Computed values

* ScWO4 (Pnc2): r2SCAN+U average volume per atom 11 Å^3/atom
* VI$_3$ (P6$_3$/mcm): r2SCAN+rVV10 average volume per atom 35 Å^3/atom
* K$_2$NaMnP$_2$ (Ibam): DFT (PBE) maximum on-site magnetic moment 2.80 μ_B, μ$_{0M}$ 0.00 T, abs((N_↑ − N_↓)/(N_↑ + N_↓)) at E$_F$ 0.0 %, E(lowest non-FM order) − E(FM) -117 meV per magnetic atom
* Ta$_2$CTe$_2$ (P-3m1): HSE06 hybrid DFT computed energy gap 0.0 eV
* Mn2VF6 (Pbcn): r2SCAN meta-GGA maximum on-site magnetic moment 4.20 μ_B, μ$_{0M}$ 0.00 T, E(lowest non-FM order) − E(FM) -24 meV per magnetic atom
* ordered Ga$_{0.5}$Al$_{0.5}$Sb (P-4m2): HSEsol ΔH$_f$ -0.2 eV atom⁻¹
* RbNaCd$_3$O$_4$ (Cm): r2SCAN meta-GGA average volume per atom 17 Å^3/atom
* KLaSiSe$_4$ (P2$_1$): r2SCAN meta-GGA density 4.15 g/cm3, energy of cohesion 4.30 eV atom⁻¹